Computed values

* dried amorphous SiO2, with strained, exposed Si and 1.4 free OH per nm², reaction O-H* + Si2Cl6 → O-Si(SiCl3)Cl2* + HCl (first ligand exchange; SiCl3 = trichlorosilyl), 1.45 nm² surface cell: HSE06-D3(BJ)//r2SCAN+rVV10 with a ωB97M-V cluster correction (remark: not checked against measurements; includes a rearrangement after desorption; one patch of a glass that a learned potential made) desorption energy of the gas-phase product -0.25 eV